Calculated properties

## ZrCoGe2 (P4/nmm)
SCAN results
volume: 16 Å³ per atom

## Cs2Mg2Zn6As3P3 (Fmm2), Fmm2 order with 47% unlike pairs
HSE06 results
volume: 23 Å³ per atom

## Ga2SeTe2 (R-3m)
LDA results
volume: 23 Å³ per atom

## ZrPdAuIn (F$\bar{4}$3m), +2% (111) biaxial strain
PBEsol results
volume: 19 Å³ per atom